Simulation summary

ZrTaAlC (Imm2, no. 44)
functional: SOGGA
remark: doubtful: it includes the strain energy of another functional's geometry
enthalpy of mixing ΔH_mix from the P63/mmc end members Ta₂AlC and Zr₂AlC: -14.93 meV/atom